Calculated properties

Crystal  Space group  System  Theory  Remark  Calculated energy band gap [eV]  measured
Ta6Ru5Rh  -  thin (100)-oriented layer, ~12 Å thick ({110} of the parent tetragonal lattice), outermost Ru replaced by Fe  PBEsol  -  0.00  -
MgAg8Sn2  C2/m, No. 12  -  LDA  -  0.00  -
Cs2SnPbSe6  P1  -  HSEsol  -  1.14  -
LaPd5Al2  I4/mmm, No. 139  (100) slab, 6.2 Å thick  HSE06  -  0.00  -
La2NiPtSn  Pm, No. 6  -  TM  -  0.00  -
CuAl3  R-3m, No. 166  (11-20) slab, 4.2 Å thick  PBEsol  -  0.00  -
Rh3Ni  Pmmm  (110) surface, 10.8 Å film  HSE06  -  0.00  -
Sr2NbO4  I4/mmm  -  HSEsol  -  0.00  -
NbTe2  P-6m2, No. 187  2D form, 2-layer stack  HSE06+D3(BJ)  -  0.00  bulk NbTe2 (C2/m): band gap 0 eV (a metal, no gap)
TiNb2Ru3  P-3m1  (11-20) surface, 4.4 Å film  r2SCAN  -  0.00  -
Y3Sc2  C2/c  (001) surface, 12.4 Å film  LDA  -  0.00  -
Bi3SbS6  Cmc21, No. 36  (100) slab, 10.9 Å thick  HSE06  doubtful: the cells may differ in a second way, such as a distortion that only some of them made, so their differences needn't come from the stated change  2.36  -